DFT results

| formula | symmetry | case | method | remark | directionally averaged hole effective mass (harmonic mean) [mₑ] |
|---|---|---|---|---|---|
| double perovskite LiSr$_2$ReO$_6$ | No. 225 | +3% [111] uniaxial strain | r²SCAN | doubtful | 1.649 |
| Ga5PAs4 | I-4 | - | GGA-PBE | - | 0.136 |